- As₂Se₂S in R-3m, No. 166: r2SCAN + spin-orbit coupling (remark: The undoped crystal's own electrons and holes change the coefficient by 10 μV/K or more up to 10¹⁸ per cm³ at 600 K and up to 10¹⁹ at 900 K, and the second set's often at heavier doping and lower temperature too. Those values hang on the gap, and on giving electrons and holes the same relaxation time. r2SCAN usually makes a gap too narrow. HSE06 gives these bands a gap of 0.80 eV) undoped thermopower S at 300 K with relaxation time inversely proportional to the DOS -861 μV K⁻¹, undoped thermopower S at 600 K with relaxation time inversely proportional to the DOS -435 μV K⁻¹, undoped thermopower S at 900 K with relaxation time inversely proportional to the DOS -284 μV K⁻¹
- NaZn₄As₃ in R-3m, No. 166, negative charge carriers (e⁻): HSE06 + spin-orbit coupling peak thermoelectric power factor per relaxation time at 300 K 23 ×10¹⁰ W/(m K² s), peak thermoelectric power factor per relaxation time at 600 K 57 ×10¹⁰ W/(m K² s), peak thermoelectric power factor per relaxation time at 900 K 88 ×10¹⁰ W/(m K² s)